When NH3 on the (111) surface of rhodium precovered with 6.0 nitrogen atoms per nm² (supercell area of 1.01 nm²) is calculated with rev-vdW-DF2 (remark: the layer has a lower arrangement that the search missed), the smallest bond length between N of the adsorbate and Rh of the surface is 2.14 angstrom and the maximum N-H bond length within the adsorbate is 1.03 angstrom.